Calculated properties

Q: What does PBEsol ΔSCF on r²SCAN+rVV10 geometries give for a surface Al atom (bonded to 3 O, and to C of the adsorbate; 0.6 Å above the adsorbate-free surface's top heavy atom) beside reacted GaEt3 (split into C4H10Ga (on Al and O) and C2H5 (on Al)) on bare α-Al2O3(0001) (coverage 0.73 per nm²) (remark: its lab check passed, but had no case like this; its calibration, in a metal, may not carry over; other products may be lower)?
A: The E$_B$(Al 2p3/2) (adsorbate-free surface E$_{vac}$ = 0, calibrated to one experimental line) is 77.56 eV.

Task: estimate the PBEsol ΔSCF on r²SCAN+rVV10 geometries result for a surface Al atom (bonded to 6 Ru and 3 Al, and to In of the adsorbate; 0.2 Å below the adsorbate-free surface's top heavy atom) beside intact adsorbed InMe3 on bare RuAl(110) surface (surface coverage 1.00 nm⁻²) (remark: its lab check passed, but had no case like this; its calibration, in a metal, may not carry over; at best metastable, as a reacted form is lower).
Answer: Al 2p3/2 core-level binding energy relative to E$_F$ (calibrated against one experimental peak) 71.65 eV

Task: estimate the r²SCAN ΔSCF on r²SCAN+rVV10 geometries result for a surface Al atom (bonded to 6 Al, and to Cl of the adsorbate; 0.4 Å above the adsorbate-free surface's top heavy atom) beside reacted HCl (split into Cl (on Al) and H (on Al)) on adsorbate-free Al (111) facet (surface coverage 0.91 nm⁻²) (remark: its lab check passed, but had no case like this; other products may be lower).
Answer: Al 2p3/2 core-level binding energy relative to E$_F$ (calibrated against one experimental peak) 73.00 eV, Al 2p3/2 binding energy shift relative to the substrate peak 0.35 eV, initial-state part of BE(Al 2p3/2) − BE(substrate Al 2p3/2) 0.28 eV and screening component of the substrate-referenced aluminum 2p3/2 binding-energy shift 0.07 eV

Task: estimate the RPBE ΔSCF on r²SCAN+rVV10 geometries result for a surface Al atom (bonded to 6 Ni and 3 Al, and to 2 O of the adsorbate; 0.1 Å above the adsorbate-free surface's top heavy atom) beside reacted H2O2 (split into 2 × OH (on Al and Ni)) on bare NiAl(110) (coverage 1.08 per nm²) (remark: its lab check passed, but had no case like this; its calibration, in a metal, may not carry over; other products may be lower).
Answer: Al 2p3/2 core-level binding energy relative to E$_F$ (calibrated against one experimental peak) 73.61 eV

Task: estimate the PBEsol ΔSCF on r²SCAN+rVV10 geometries result for a surface Al atom (bonded to 3 N; 0.2 Å below the surface's top heavy atom; one of 6 alike) of bare AlN(10-10) (remark: its lab check passed, but had no case like this; its calibration, in a metal, may not carry over).
Answer: vacuum-referenced Al 2p3/2 core-level binding energy calibrated against one experimental peak 78.24 eV

Q: What does r²SCAN ΔSCF on r²SCAN+rVV10 geometries give for an Al atom (in C2H6Al; bonded to 2 C, and to O and F of the surface) of reacted AlMe3 (split into C2H6Al (on F and O) and CH3 (on Si)) on a-SiO$_2$ with F coverage of 4.1 nm⁻² (surface coverage 0.69 nm⁻²) (remark: its lab check passed, but had no case like this; one small patch, and a learned potential made the glass; the surface is metastable, as it has a lower form; its calibration, in a metal, may not carry over; other products may be lower)?
A: The E$_B$(Al 2p3/2) (adsorbate-free surface E$_{vac}$ = 0, calibrated to one experimental line) is 79.87 eV.